At the PBE level, a Rb-on-K substitution (6-fold site) in monoclinic K₃GaO₃ (space group C2/m, monoclinic) (sublattice concentration 1/12) (remark: doubtful: it includes the strain energy of another functional's geometry) shows an energy of substitution of 0.27 eV.

At the LDA level, a (001) film of NiCu (about 8 Å thick ({311} on the underlying cubic axes), with Fe for the outermost Cu) shows an electron work function of 4.58 eV.

At the PBE level, the (11-20) surface of TaWC (space group P3m1) (6.1 Å film) shows a mean density of states in a window of roughly ±0.2 eV centred on EF of 0.708 states/eV per atom.

At the PBEsol level, the BeZnSTe(010) surface (space group Cm) (9.7 Å thick layer) shows a calculated bandgap energy of 1.96 eV.

According to PBE, the Vac_Hf⁰ defect in ordered Hf₀.₅Zr₀.₅ (space group P6̄m2) (supercell of 36 atoms) has a mean density of states in a window of roughly ±0.4 eV centred on EF of 1.047 states/eV per atom.

At the HSE06@PBE level, Ge3Sn3N8 (space group C2) shows a calculated bandgap energy of 1.51 eV.

According to PBEsol, the Cu_Cd defect in CdZn₅STe₅ (space group P3m1) (substituted fraction x = 1/4) (remark: doubtful: the moment doesn't fit the electron count, so bands are partly filled on this k-mesh) has a net spin magnetic moment per cell of 0.555 Bohr magnetons and a maximum site-projected spin moment of 0.086 Bohr magnetons.

At the WC level, Hf₂ZrC₃ (space group P3̄m1) (remark: doubtful: it includes the strain energy of another functional's geometry) shows an E_f of -1.05 eV per atom.

According to PBE, the L10 NiFe(110) surface (8.7 Å thick layer) (remark: doubtful: it includes the strain energy of another functional's geometry) has a surface energy of 2.36 J m⁻².

According to PET-OMat-S (machine-learned potential), ordered Zn₀.₆Cd₀.₄S₀.₈Te₀.₂ (space group Imm2) has a polycrystalline shear modulus in the Voigt-Reuss-Hill approximation of 22.29 GPa, an isotropic Young's modulus in the Voigt–Reuss–Hill (VRH) scheme of 59.00 GPa, a highest Gamma-point phonon wavenumber of the calculated cell of 290.7 1/cm and an alloy formation enthalpy from the I4̄m2 parent compounds Zn₅S₄Te and Cd₅S₄Te of 13.90 meV per atom.

According to PBE, KRbNiO₂ (space group Cmcm) has an average volume per atom of 22.3 Å3/atom.

At the PBEsol level, a (100) film of HfO2 (about 10 Å thick, with Se for the outermost O) shows a mean nearest-neighbor separation of 2.115 Å, a thickness t measured between outermost atomic centres of 11.17 Å and a first-neighbor distance from a substitutional site to the film's host atoms of 2.520 Å.